amorphous In-Ga-Zn oxide (In:Ga:Zn = 2:3:1), H atom (neighbours Ga at 1.63 Å (which has 4 O), Ga at 2.00 Å (5 O); nearest O at 2.41 and 2.53 Å) at an O vacancy with one H 4.0 Å away (charge 0; as H on metal; the missing O was bonded to 2 In and 2 Ga; the metals nearest to the vacant site are In at 1.7 Å, Zn at 1.8 Å, Ga at 2.2 Å, Ga at 3.2 Å and Ga at 3.6 Å) by r²SCAN (remark: a learned potential made the glass; it may ionize in a larger cell; this form is never the stable one in HSE06) → net s spin on the atom (in its PAW sphere) 0.008 electrons
P_Si at the coincidence-site interface between C54 TiSi2(001) and bilayer graphene, substituting for Si 3.7 Å from the interface plane, one solute atom per 0.59 nm², matched at 1:4 surface cells, rotated by 0.1°, graphene strained by -2.8% and -3.4%, with a the shortest axis and c the longest by r2SCAN+rVV10 (remark: not checked against measurements; an idealized interface, with no sites tried inside the graphene) → segregation energy from a substitutional site in bulk TiSi2 (negative if bound) 0.15 eV
Mo(110)-(2×1) with 0.5 ML of O in threefold hollow sites, C atom (in C3H8N; bonded to 3 H and C) of reacted Hf(NEtMe)4 (split into C9H24HfN3 (on Mo and O) and C3H8N (on Mo)), coverage 0.55 per nm² by RPBE ΔSCF on r2SCAN+rVV10 geometries (remark: not checked against measurements; other products may be lower) → core-level C 1s binding-energy shift (relative to C bonded to 3 H and C in gaseous Hf(NEtMe)4, after adding the adsorbate-free surface's work function) -0.39 eV
α-PbO2-type (TiO2)_16 cell with 1 Ti → C, stress-free, space group P1 by r2SCAN+rVV10 (remark: not checked against measurements; the α-PbO2-type cell's phonons weren't tested) → shortest lattice constant 4.564 Å, middle lattice constant 4.884 Å, longest lattice constant 5.484 Å, volume per formula unit 30.56 Å³, largest displacement from an ideal site 1.16 Å
Si etch reaction in which OH⁻(aq) accompanied by N(CH3)4⁺(aq) cleaves the Si-Si bond of the model cluster SiH(SiH3)F-SiH3, 3 further explicit waters, etchant at 1 mol/L, its parts already together, associative path by ωB97M-V/SMD//B3LYP-D4 (remark: this method missed its lab check; no saddle was found, so a constrained structure stands in for it) → electronic energy of the first transition state relative to the separated reactants (Si-O forms and H transfer) -29.2 kJ/mol
W(110) (clean surface), ordered monolayer of the amine C6H7N (R-NH2 → RNH2*, R = phenyl) by BEEF-vdW on rev-vdW-DF2 geometries (remark: not checked against measurements; a small difference, which magnifies errors; at one density or more, a ring has leant over, and binds through its carbons) → reaction energy per added molecule (on going from 3.54 to 4.04 per nm², negative if favourable) -0.7 eV
zinc-blende gallium(III) antimonide, antisite Ga on the Sb sublattice (Ga_Sb), net spin 0 μB at charge 0 and 1 μB at charge -1 by HISS (remark: the spin is unsure; this method missed its lab check) → transition level above valence band (0/-1) 0.19 eV, transition level below conduction band (0/-1) 0.89 eV
(101) surface of α-cristobalite SiO2 with a single-silanol density of 4.9 nm⁻², C atom (in a molecule with no bond to the surface; bonded to H, 2 C and Ir; C-C 1.43 to 1.52 Å, C-Ir 2.12 Å; one of 4 alike) of intact adsorbed (1,5-cyclooctadiene)(ethylcyclopentadienyl)iridium, coverage 0.61 per nm² by HSE06 ΔSCF on r2SCAN+rVV10 geometries (remark: not checked against measurements) → core-level C 1s binding-energy shift (relative to C bonded to H, 2 C and Ir in gaseous Ir(EtCp)(cod), a mean over 4 such atoms) 0.15 eV
GeSe2 in the amorphous state, reaction Ge-Se + H2S → Ge-SH + H-Se of one molecule with one Ge-Se bond, at one 2.39 Å bond picked as typical, with the attacked Ge bonded to 4 Se, and the leaving Se to 2 Ge at an angle of 80° to the bond by transition-state theory on r2SCAN+rVV10 (remark: not checked against measurements; a learned potential made the glass; no tunnelling or back reaction) → log10 of the prefactor in s⁻¹ (including the zero-point term, 25 °C) 13.1, log10 of the rate constant in s⁻¹ (once the molecule is beside the bond, 400 °C) 6.9, log10 of the rate per bond in s⁻¹ (in equilibrium with the gas at 1 bar, 400 °C) -4.4, log10 of the prefactor in s⁻¹ (including the zero-point term, 400 °C) 12.7, log10 of the rate constant in s⁻¹ (once the molecule is beside the bond, 900 °C) 9.2, log10 of the rate per bond in s⁻¹ (in equilibrium with the gas at 1 bar, 900 °C) -0.3
HfSiO4 in the amorphous state, reaction Si-O + CH3OH → Si-OCH3 + H-O of one molecule with one Si-O bond, lowest found in a search over such bonds by r2SCAN+rVV10 (remark: this method missed its lab check on reaction energies; a learned potential made the glass; the search is unsure in glasses with a metal) → reaction energy (from the free gas and the empty glass, negative if favourable) -1.06 eV
NiCl2 adsorbed on Si-terminated NiSi2(111) precovered with 6.1 I per nm², 1.15 nm² cell by rev-vdW-DF2 (remark: this method missed its lab check on clean surfaces; a bond is so stretched that an adsorbate may be little more than its pieces; it may split as it lands) → change in adsorption energy from the clean surface (positive if weaker) 0.24 eV
the reactant complex of the gas-phase ligand exchange SnCl2 + SiH3N(CH3)2 → Sn(N(CH3)2)Cl + SiH3Cl, singlet by ωB97X-D3(BJ) → entropy at 298 K and 1 bar relative to the separated reactants -181.9 J/(mol K), total Hirshfeld charge on the first reactant's atoms -0.21 e
H substituting for O in a stack of amorphous ZrO2 sandwiched between TiN(001) electrodes, with 5.2 nm⁻² of excess O, 1.9 Å from the electrode's outer plane at interface 1, at a site bonded to 1 Ti + 2 Zr, 8.6×10¹³ per cm² by LAK (remark: one site in one model) → number of Bader electrons that the electrode gains from the defect 0.37, Bader charge of the H atom -0.64 e
SiCl3* → SiCl2* + Cl* on the Ni-terminated δ-Ni2Si(100) surface (b < a < c setting) with 13.4 Si/nm² preadsorbed, 1.05 nm² cell by optB88-vdW//rev-vdW-DF2 (remark: the same calculation in rev-vdW-DF2 missed its lab check on clean surfaces' barriers; the surface itself rearranges; the barrier may be too high, as the path starts above the reactants' lowest state; the saddle has no imaginary mode on a rigid slab) → activation barrier from the adsorbed reactant 0.64 eV
polar orthorhombic HfO2 (space group Pca2_1) with 6.25% of the cations replaced by Mg and 12.5% by Ta, stress-free, one quasi-random Hf26Ta4Mg2O64 cell, uniform polarization reversal through the tetragonal structure by HSE06 on r2SCAN+rVV10 geometries (remark: not checked against measurements; the tetragonal structure is distorted) → switching barrier 62.6 meV per formula unit
β-gallia (C2/m), O-In pair (O_i–In_Ga), charge -1, spin 1/2, on the Ga site with 6 O at a mean 2.00 Å, about C1 symmetry, nucleus: Ga with 5 O at 1.85 to 2.10 Å, 2.1 Å from the atom with the most spin, mean of 2 alike by r2SCAN on HSE06 geometries (remark: this charge is never the stable one) → quadrupole coupling eQVzz/h of ⁶⁹Ga -22.7 MHz, net spin on the atom (in its Voronoi cell) -0.009 electrons
adsorbate-free Ta (110) facet, Cl atom (bonded to 3 Ta of the surface; one of 2 alike) of reacted Cl2 (split into 2 × Cl (on Ta)), coverage 0.81 per nm² by r2SCAN+rVV10 (remark: other products may be lower) → shortest bond length Cl-Ta (to the surface) 2.55 Å, longest bond length Cl-Ta (to the surface) 2.65 Å, height above the adsorbate-free surface's top heavy atom 1.9 Å
amorphous In-Zn mixed oxide with a molar In-to-Zn ratio of 1:2, O atom (bonded to 3 In and 1 Zn; to 2 In and 1 Zn without the defect; 3.97 Å from the defect) at interstitial H (charge -1; as a hydroxyl; nearest metals In at 2.4 Å, Zn at 2.5 Å, Zn at 2.5 Å, In at 2.6 Å and Zn at 3.4 Å) by r²SCAN (remark: not checked against measurements; a learned potential made the glass; it may ionize in a larger cell; metals trap two of the electrons, and in HSE06 such forms are almost never as stable as charge +1; without the cell's charged background, about 0.2 eV higher per unit of positive charge; with the core hole its sign may differ) → initial-state O 1s binding-energy shift (relative to its element's mean in the defect-free film) 0.50 eV, initial-state O 1s binding-energy shift (relative to the same atom without the defect) 0.29 eV
AlNTi$_2$ (P6$_3$/mmc), Au-for-N substitution by RPBE on r2SCAN geometries (remark: not checked against measurements) → solution energy (against bulk Au and N2) 8.20 eV
reactant complex of the gas-phase insertion Pt(MeCp)(CH3)3 + SiHCl → Pt(SiHClCH3)(MeCp)(CH3)2, singlet by r2SCAN-D4//ωB97X-D3(BJ) (remark: not checked against measurements) → enthalpy at 298 K relative to the separated reactants -32.4 kJ/mol
wurtzite GaN (P63mc), Ge on Ga's site next to a vacancy of N, net spin 1 μB at charge +1 and 0 μB at charge 0 by DD-r2SCAN → transition level above valence band (+1/0) 2.77 eV, transition level below conduction band (+1/0) 0.92 eV
antipolar Pbca phase of Hf0.75Zr0.25O2 with uncompensated oxygen vacancies at 6.25% of the oxygen sites, stress-free, one quasi-random Hf24Zr8O60 cell by r²SCAN (remark: not checked against measurements) → shortest edge of the pseudocubic cell 5.017 Å, middle edge of the pseudocubic cell 5.042 Å, longest edge of the pseudocubic cell 5.235 Å
gallium(III) arsenide (F-43m), Ni on Ga's site at the As core of the Frank partial of vacancy type, Burgers vector 1/3⟨111⟩, line along ⟨110⟩, fault plane (111), lowest core structure found, one defect per 16.0 Å of line by r²SCAN (remark: this method missed its lab check in Si; includes the potential of a charged line, which depends on the cell) → binding energy to the dislocation (positive if they attract, Fermi level 0.09 eV above the valence band) 0.84 eV, binding energy to the dislocation (positive if they attract, Fermi level 0.85 eV above the valence band) 0.67 eV
SrO-terminated tetragonal SrTiO3(001), hydroxylated with 3.3 two-Sr-bridging OH and 3.3 lattice OH per nm², with CH4 adsorbed, coverage 0.83 per nm², intact by r2SCAN+rVV10 (remark: the real surface's reconstruction is left out; the surface is metastable, as it has a lower form) → net Bader charge on the adsorbate -0.02 e, vacuum level shift on adsorption -0.02 eV